Calculations on Ti₄TaC₄ (space group I4/m, tetragonal) with DFT (r2SCAN) yield an average Bader charge of Ti of 1.65 e, an average Bader charge of Ta of 1.23 e and an average Bader charge of C of -1.96 e.
With DFT (r2SCAN), we obtain for RhSbTe (space group P2₁/c, monoclinic) a computed band gap of 0.0 eV.
Calculations on SrPd₅Si₂ (space group Immm, orthorhombic) with DFT (r2SCAN) yield a per-atom electron population of the occupied Pd(4d) states of 9.3, an occupied Pd 4d band centre relative to EF of -3.49 eV, a per-atom electron population of the occupied Si(3p) states of 2.8 and an occupied Si 3p band centre relative to EF of -4.09 eV.
With r2SCAN+rVV10 shifted to the HSE06 gap, we obtain for Rb₂Sc₂PaTe₆ (space group C2/m, monoclinic) a refractive index at 589 nm normal to the ab plane of 2.36, a refractive index n along [010] at λ = 589 nm of 2.81 and a refractive index along the a axis at 589 nm of 2.81.
Calculations on RuIrPd (space group P3m1, trigonal) with DFT (r2SCAN) yield an average Bader charge of Ru of 0.14 e, an average Bader charge of Ir of -0.12 e and an average Bader charge of Pd of -0.02 e.
With DFT (r2SCAN), we obtain for BaNiRhGe₂ (space group I-4m2, tetragonal) an enthalpy of formation of -0.6 eV/atom.
Calculations on TiPd₁₂Au₃ (space group P4/mmm, tetragonal) with DFT (r2SCAN) yield an average QTAIM atomic volume of Ti of 9.4 Å^3, an average QTAIM atomic volume of Pd of 15.4 Å^3 and an average QTAIM atomic volume of Au of 17.3 Å^3.
With DFT (r2SCAN), we obtain for La₂ScNi₃Ge₄ (space group P-4m2, tetragonal) an atomic volume of 19 Å³ per atom.
Calculations on Ba₃Zn₄Si₂ (space group C2/m, monoclinic) with DFT (r2SCAN) yield a saturation magnetization of 0.031 T and a spin polarization at EF of 0.0 %.
Calculations on Y₅Pd₄Al (space group P4/mmm, tetragonal) with DFT (r2SCAN) yield an average Bader charge of Y of 1.60 e, an average Bader charge of Pd of -1.66 e and an average Bader charge of Al of -1.35 e.
With r2SCAN shifted to the HSE06 gap, we obtain for thortveitite-type calcium pyroarsenate a photon energy at which the direct absorption coefficient reaches 1 μm⁻¹ of 5.79 eV, a computed E_onset − Eg of 0.09 eV, a photon energy at which the direct absorption coefficient reaches 10 μm⁻¹ of 6.75 eV, a direct optical absorption coefficient α at λ = 589 nm of 0.00 per μm and an ideal PCE at 0.5 μm absorber thickness (direct transitions only) of 0.0 %.
Calculations on Cu2NiS3 (space group Imm2) with DFT (r2SCAN) yield an ωp of 2.90 eV, a r.m.s. Fermi speed of 2.80 ×10⁵ m/s, a ρ0 × λ of 17.9 ×10⁻¹⁶ Ω m², a lowest plasma frequency ωp of 2.44 eV, a largest principal value of ωp of 3.12 eV and a ρλ along the most favorable axis of 16.6 ×10⁻¹⁶ Ω m².
Calculations on Sc₂Pd₉Bi (space group P4/mmm, tetragonal) with DFT (r2SCAN) yield a real permittivity ε′ at 633 nm of 10 and an imaginary part of the dielectric function at 633 nm of 29.
With hybrid DFT (HSE06), we obtain for TlNiSbCl₆ (space group P312, trigonal) a computed band gap of 3.1 eV.
With r2SCAN+rVV10 shifted to the HSE06 gap, we obtain for aluminum telluride (Al₂Te₃) (space group Cc, monoclinic) a refractive index in the long-wavelength limit of 2.71, an optical dielectric constant of 7.32, a n at 589 nm of 3.00, a Δn (long-wavelength limit) of 0.064, an optical birefringence at 589 nm of 0.084 and a photon energy at which the direct absorption coefficient reaches 1 μm⁻¹ of 2.34 eV.
With DFT (r2SCAN), we obtain for CaPt₃P (space group P4/nmm, tetragonal) a CIELAB lightness L* of 80, a redness (a*) of 1, a colour coordinate b* of 0.00 and a chroma C* of 1.
With DFT (r2SCAN), we obtain for the 193Ir Mössbauer resonance in Fe₄Ir₅Ga (space group P4/mmm, tetragonal) a site-averaged isomer shift δIS (rel. to Ir metal) of -0.20 mm/s.
Calculations on Rb₂PbBe₂F₈ (space group R-3m, rhombohedral) with DFT (r2SCAN) yield an electron effective mass of 1.60 m0.
With hybrid DFT (HSE06), we obtain for Am₅V₂O₁₂ (space group C2/m, monoclinic) a computed band gap of 0.0 eV.
With r2SCAN shifted to the HSE06 gap, we obtain for KAsTeO₆ (space group P312, trigonal) an index of refraction at 589 nm for light polarized perpendicular to the c-axis of 1.78 and a nc(589 nm) of 1.70.
With DFT (r2SCAN), we obtain for Mg₆Rh₅ (space group Immm, orthorhombic) an imaginary part of the dielectric constant due to interband transitions at 0.5 eV of 67, an imaginary part of the dielectric constant due to interband transitions at 0.75 eV of 42, an imaginary part of the dielectric constant due to interband transitions at 1 eV of 29, an imaginary part of the dielectric constant due to interband transitions at 1.25 eV of 24, an imaginary part of the dielectric constant due to interband transitions at 1.5 eV of 18 and an imaginary part of the dielectric constant due to interband transitions at 2 eV of 15.
Calculations on SrTeO3 (space group R-3) with r2SCAN+rVV10 shifted to the HSE06 gap yield a refractive index in the long-wavelength limit of 1.84, an optical dielectric constant of 3.39, a n at 589 nm of 1.88, a Δn (long-wavelength limit) of 0.142, an optical birefringence at 589 nm of 0.153 and a V-number of 32.
Calculations on MgAg₃Zn (space group C2/c, monoclinic) with DFT (r2SCAN) yield a volume-normalised absorption cross-section of a small spherical particle in water over 400–700 nm of 20 μm²/μm³ and a volume-normalised absorption cross-section of a small spherical particle in water over 700–1350 nm of 1.3 μm²/μm³.
Calculations on KAlVF₆ (space group Imma, orthorhombic) with hybrid DFT (HSE06) yield a highest V on-site moment magnitude within atom-centered spheres of 2.26 μB.